* amorphous In-Zn-O with In:Zn = 1:3, O atom (bonded to 1 In and 3 Zn; 3.82 Å from the defect) at an O vacancy holding one H (charge -1; as H on metal; the missing O was bonded to 1 In and 3 Zn; nearest metals Zn at 2.0 Å, Zn at 2.1 Å, Zn at 2.4 Å, In at 2.5 Å and Zn at 3.1 Å): LAK on r2SCAN geometries (remark: such values missed their lab check; a learned potential made the glass; it may ionize in a larger cell; metals trap two of the electrons, and in HSE06 such forms are almost never as stable as charge +1; includes a lasting rearrangement of the glass) nuclear quadrupole coupling constant C_Q of ¹⁷O 1.35 MHz
* clean copper (111) surface, RuO4 adsorbed on a full inhibitor layer of (dimethylamino)dimethyl(octyl)silane (bound by SiMe2(nOct)(NMe2) → SiC12H28N* + ½ H2; 1.3 per nm²), 1.48 nm² cell: rev-vdW-DF2//r2SCAN+rVV10 (remark: not checked against measurements) molecular adsorption energy (negative if bound) -2.89 eV
* P-doped wurtzite AlN (2.08% anion substitution), stress-free, Al48PN47 cell, single domain: r2SCAN+rVV10 (remark: this method missed its lab check) piezo coefficient d33 5.2 pm/V, piezo coefficient d31 -2.1 pm/V, piezo coefficient d15 -2.6 pm/V, effective thin-film piezoelectric constant d33,f, clamped in plane, along c 4.01 pm/V
* fluorinated monoclinic ZrO2(-111), with 18.0 F per nm², reaction Zr(OCH3)4* → Zr vacancy + Zr(OCH3)4(g) at a top Zr atom (originally bonded to already come out onto the surface, 6.4 Å from its site, and has 6 F), in a rebuilt form of the surface, 1.33 nm² cell: HSE06-D3(BJ)//r2SCAN+rVV10 (remark: not checked against measurements; includes a rearrangement of the surface; the surface has many rebuilt forms, and lower ones may exist; the surface is metastable, as it has a lower form) energy required for desorption of the etch product 3.75 eV
* reaction Mo(C6H6)(CO)3(g) + 3/4 CH3CH2OH(g) → Mo(s) + 5/4 C6H6(g) + 3/4 CH3CHO(g) + 3/2 CO2(g): CCSD(T) with measured sublimation enthalpies ΔrH(298 K) -1.04 eV
* amorphous Ta2O5 with 4.7 OH per nm², reaction C4H12NOSi* + H2O → C4H13NOSi + OH* at a full inhibitor layer of bis(dimethylamino)dimethylsilane (bound by SiMe2(NMe2)2 + H* → SiC4H12N* + C2H7N; 3.1 per nm²), 1.27 nm² cell, gas at 10 Pa: transition-state theory on HSE06-D3(BJ)//r2SCAN+rVV10 (remark: r2SCAN+rVV10 missed its lab check on layers' densities and losses; a lower path may exist; one patch of a glass that a learned potential made; the products lie above the transition state; the slab has a lower form) Ea(from adsorbed state, 250 °C) in the Arrhenius rate law 0.72 eV, lg(k/s⁻¹) for the reaction starting from the adsorbed state, 250 °C 5.8, log10 of the reactive sticking probability at 250 °C -9.5
* clean TiN (100) facet, MoOF4 adsorbed on a full inhibitor layer of aniline (bound by aniline → C6H6N* + ½ H2; 4.5 per nm²), 1.78 nm² cell: optB88-vdW//r2SCAN+rVV10 (remark: not checked against measurements; the adsorbed precursor is ionized, so this holds only at about one per cell) molecular adsorption energy (negative if bound) -0.89 eV
* gas-phase dissociative electron attachment e⁻ + BMe2(OiPr) → BMe(OiPr)⁻ + CH3: PBE0-D3(BJ)//ωB97X-D3(BJ) (remark: not checked against measurements) thermochemical onset at 0 K 4.21 eV
* WSi2 (I4/mmm), unsupported (101) film with a thickness of 1.19 nm, made, 12 atomic layers, both faces Si-terminated and cut 0.99 Å above the next W layer: r²SCAN relaxed interlayer distance between layers 1 and 2 from the top 0.961 Å, relaxed interlayer distance between layers 2 and 3 from the top 0.870 Å, relaxed interlayer distance between layers 3 and 4 from the top 1.014 Å
* V_O near the a-HfO2/a-InGaZnO4 interface, 2.4 Å into the amorphous InGaZnO4 from interface 1, total charge +2, reaction: H in the O vacancy + H on a nearby anion → the vacancy + H2: r²SCAN (remark: one path at one site in one model; not checked against measurements) forward energy barrier 0.91 eV, activation energy of the reverse reaction 0.64 eV, reaction energy, ΔE 0.27 eV
* Ta2C (P-3m1), Ag_i center: r²SCAN Bader charge on Ag -1.45 e, local magnetic moment on Ag 0.0 Bohr magnetons, trace of the relaxation volume tensor 24.2 Å3, minimum Ag-Ta distance 2.43 Å, minimum Ag-C distance 2.55 Å
* cleavage of the Si–C bond in SiF3-CH3, a molecular model of low-k organosilicate glass, by the OH⁻ ion in water, 4 further explicit waters, etchant at 1 mol/L, associative path: B3LYP-D4/C-PCM (remark: this method missed its lab check) free energy rise between the two structures that determine the ωB97M-V barrier (25 °C) 151.7 kJ/mol
* amorphous Si3N4 film surface with NH2 and NH site densities of 4.3 and 4.3 nm⁻², respectively, reaction [C2H3O2]* + Hf(OtBu)4 → OtBu* + [C2H3O2]Hf(OtBu)3 (Hf(OtBu)4 = tetrakis(tert-butoxo)hafnium) at a full inhibitor layer of acetic acid (bound by AcOH + NH2* → C2H3O2* + NH3; 4.3 per nm²), less one molecule per cell,, 1.16 nm² cell: optB88-vdW//r2SCAN+rVV10 (remark: not checked against measurements; an unconfirmed saddle; its edge-sharing tetrahedra may be unusually reactive; one patch of a glass that a learned potential made; the slab has a lower form) ΔE‡ relative to the separated reactants 1.56 eV
* amorphous Ga-Zn-O with Ga:Zn = 1:2, Zn atom (bonded to 4 O; 4.00 Å from the defect) at an O vacancy holding two H (charge 0; as two H on metals; the missing O was bonded to 2 Ga and 1 Zn; nearest metals Ga at 1.8 Å, Zn at 2.0 Å, Zn at 2.5 Å, Zn at 2.6 Å and Zn at 3.5 Å): r²SCAN (remark: such values missed their lab check; a learned potential made the glass; includes a lasting rearrangement of the glass) C_Q (e²qQ/h) of ⁶⁷Zn 21.3 MHz, EFG asymmetry parameter η 0.34
* the gas-phase reaction WO2I2 + NH3 → WO2I(NH2) + HI: ωB97M(2)//PBE0-D3(BJ) (remark: not checked against measurements) 298 K reaction enthalpy 40.9 kJ/mol
* the gas-phase ion-pair formation e⁻ + HfEt → Hf⁺ + C2H5⁻ + e⁻: ωB97M-V//ωB97X-D3(BJ) (remark: not checked against measurements; spin-contaminated; an atom's spin-orbit lowering may be too small) thermochemical onset at 0 K 9.41 eV
* 4H-SiC (P63mc) with Ga on 1.56% of the C sites (7.6×10²⁰ cm⁻³), periodic array of neutral dopants, site beside 4 Si (hexagonal), at the undoped r2SCAN lattice, site symmetry 3m, no spin-orbit coupling: HSE06 on r2SCAN geometries (remark: not checked against measurements; another form is close in energy, and other methods may prefer it) theoretical Eg(doped) − Eg(undoped), taken between host-like band edges 0.127 eV
* clean Si(100)-p(2×2) with buckled dimers, reaction Si3H8 → SiH(SiH3)2* + H*, 1.18 nm² cell: r2SCAN+rVV10 (remark: an unconfirmed saddle; the saddle may be that of another motion) Si-Si separation at the saddle point (bond formed in the reaction) 3.46 Å, dTS(H–Si) of the bond formed in the reaction 1.75 Å, dTS(Si–H) of the bond cleaved in the reaction 1.58 Å, lower bound on the magnitude of the imaginary vibrational frequency at the transition state 36 cm-1
* low-density amorphous InGaZnO4 (4.75 g/cm³), O atom (bonded to 2 In and 1 Ga; 3.48 Å from the defect) at interstitial H (charge -1; as H on metal; nearest metals In at 1.8 Å, Ga at 2.8 Å, In at 3.1 Å, In at 3.1 Å and Zn at 3.2 Å): LAK on r2SCAN geometries (remark: such values missed their lab check; a learned potential made the glass; usually not the lowest form at this charge) nuclear quadrupole coupling constant C_Q of ¹⁷O 2.86 MHz
* Zr4Al3 (P6/mmm), Vac_Al center: r2SCAN + transition-state theory with r2SCAN vibrations (remark: this method missed its lab check on diffusion in compounds; a lower path may exist) lg D of the migrating defect in the [001] direction (c axis), D in cm² s⁻¹, 300 °C -57.7
* SiHF/W(110): rev-vdW-DF2 net QTAIM charge on the adsorbate -0.46 e, adsorbate-induced work function change, one adsorbate per 1.14 nm² 0.21 eV, top harmonic vibrational frequency of the adsorbed species 1607 cm-1
* wurtzite ZnO (P63mc), N on O's site, charge 0, Cs but nearly C3v symmetry: HSE06 at r2SCAN's lattice ⟨d(N–Zn)⟩ over 4 Zn neighbors of the defect N 1.978 Å
* amorphous Si2N2O with 1.7 NH2, 3.4 OH and 3.4 NH per nm², reaction N-H* + Ge2H6 → N-GeH2(GeH3)* + H2, 1.18 nm² cell, gas at 10 Pa: transition-state theory on HSE06-D3(BJ)//r2SCAN+rVV10 (remark: r2SCAN+rVV10 missed its lab check on sticking probabilities; its edge-sharing tetrahedra may be unusually reactive; one patch of a glass that a learned potential made; the slab has a lower form; with estimated vibrations) lg(k/s⁻¹) for the reaction starting from the adsorbed state, 250 °C -6.3
* Si DB backed by three O atoms near the Si0.5Ge0.5(001)/SiO2 interface, Si0.5Ge0.5 strained to Si, 3.6 Å into the amorphous SiO2 from interface 2, total charge 0, reaction: Si• + H2 → Si-H + H: HSE06 (remark: one path at one site in one model; this method missed its lab check) forward energy barrier 0.46 eV, activation energy of the reverse reaction 0.16 eV, reaction energy, ΔE 0.31 eV
* Rh (Fm-3m), step edge parallel to [010] between (100) terraces, unreconstructed, one layer high, from the vicinal (701) surface with terraces 13.2 Å wide: LDA on rescaled PBEsol geometries (remark: the same calculation in r2SCAN+rVV10 missed its lab check) step energy per repeat unit along the edge 505 meV, E_step per unit length 134.4 meV/Å
* substitutional W on the Al site at the Σ3 (111)[1-10] symmetric tilt grain boundary of CsCl-type IrAl, substituting on the most compressed Al site, one solute atom per 0.62 nm²: r²SCAN (remark: not checked against measurements) energy change on moving the solute from a substitutional site in bulk IrAl to the segregation site -2.08 eV
* NiSi (Pnma), P_i center: r²SCAN (remark: not checked against measurements; a host atom left its site as it relaxed) formation energy above that of the most favorable P site, at the Ni-rich extreme where the formation energy of a native defect falls to zero 5.01 eV, formation energy above that of the most favorable P site, at the Si-rich extreme where the formation energy of a native defect falls to zero 2.91 eV, relative formation energy of P (most stable site = 0) at chemical potentials midway between the two limits 3.96 eV
* the reaction Al(CH3CH(CH2)CH3)2* + CoCl2* → Al(CH3CH(CH2)CH3)2Cl* + CoCl* on Al/Co-terminated CoAl(110): RPBE//rev-vdW-DF2 (remark: the program warned about an electronic state; the barrier may be too low, as DFT didn't follow the whole path) activation energy relative to the separately adsorbed reactants 0.18 eV
* O-vacancy defect in a-In-Ga-Zn-O of metal composition In:Ga:Zn = 1:2:1 (atomic), 171-atom sample no. 5, Fermi level at the conduction band minimum, against ½O2: r²SCAN (remark: a learned potential made the glass; not checked against measurements; corrected for the glass's own relaxation) site-minimum formation energy, charge +2 2.58 eV, site-minimum formation energy, charge 0 2.53 eV
* Ru (P63/mmc), Zr_Ru center: PBEsol + defect scattering theory direction-averaged residual resistivity per atomic percent in the dilute limit 4.43 μΩ cm per at.%
* 3C-SiC (F-43m), Be_C center: DD-RSH-CAM (remark: a further charge may be stable) maximum stable charge state 4 e, minimum stable charge q_min -1 e
* elementary step SiH3F* → SiH2F* + H* at the Co/Si-terminated (100) surface of CoSi: optB88-vdW//rev-vdW-DF2 (remark: not checked against measurements) reaction energy E_rxn, non-interacting separate adsorbates -0.24 eV